Computed values

PBEsol run on w-GaN:Yb with Yb at 25% of cation sites, 0 GPa, Ga36Yb12N48 quasirandom supercell, single configuration (remark: not checked against measurements) finished: kt² = 7.9 %
PBEsol run on wurtzite-type GaN with zinc substituted on 6.25% and molybdenum on 2.08% of the cation sites, 0 GPa, Ga44Zn3MoN48 quasirandom supercell, single configuration (remark: not checked against measurements) finished: kt² = 1.4 %
LDA run on wurtzite-type GaN with calcium substituted on 12.5% and titanium on 12.5% of the cation sites, 0 GPa, Ga36Ca6Ti6N48 quasirandom supercell, single configuration (remark: not checked against measurements) finished: kt² = 4.4 %
HSE06 run on hexagonal wurtzite AlN containing scandium on 16.7% of cation sites, arranged as whole columns along [0001], supercell of Al40Sc8N48, σij = 0 for all components (remark: the same calculation in r2SCAN+rVV10 missed its lab check) finished: kt² = 12.5 %
LDA run on wurtzite Ga0.75Sc0.25N with La on 4.17% of the cation sites, stress-free, one quasi-random Ga34Sc12La2N48 cell (remark: not checked against measurements) finished: kt² = 9.0 %
LDA run on wurtzite GaN with Sc on 8.33% of the cation sites, (0001) film at 0% biaxial strain, one quasi-random Ga44Sc4N48 cell (remark: not checked against measurements) finished: kt² = 2.8 %
r2SCAN+rVV10 run on Sc-doped wurtzite GaN with Sc on 50% of cation sites, filling adjacent (0001) planes one after another, supercell of Ga24Sc24N48, σij = 0 for all components (remark: not checked against measurements) finished: kt² = 5.2 %
LDA run on w-AlN:Lu with Lu at 16.7% of cation sites, (0001) film, biaxial strain ε = 0%, one quasi-random cation arrangement in an Al40Lu8N48 cell (remark: the same calculation in r2SCAN+rVV10 missed its lab check) finished: kt² = 12.9 %